DFT results

crystal & system & method & remark & isotropic ³³S hyperfine coupling a [MHz] & axial ³³S hyperfine coupling b (A∥ = a + 2b) [MHz] \\
\hline
c-Si & S–S defect pair (S_{Si}–S_{Si}), charge +1, spin 1/2, about D3d symmetry, nucleus: S with 3 Si at 2.29 to 2.30 Å, part of the defect, 2.29 Å from the atom with the most spin, mean of 2 alike & PBEsol on HSE06 geometries & probably depends on the cell's size; sensitive to the k-mesh; the isotropic part lacks core polarization & 86.4 & 0.40 \\